At the HSE06 on r2SCAN+rVV10 geometries level, an isolated slab with 6 metal-atom layers built from bulk P42/nmc Hf0.5Zr0.5O2 in the (001) orientation (Miller indices referred to a 3.6 × 3.6 × 5.2 Å cell, alternating Hf and Zr planes, 2 H2O adsorbed per 26 Å² cell on each surface) (remark: not checked against measurements; the bare film is only metastable; it may have no barrier to the lower form; sensitive to the arrangement of H; only metastable) shows a shift in bulk-based ionization potential from the bare-slab value (averaged over both surfaces) of -1.65 eV.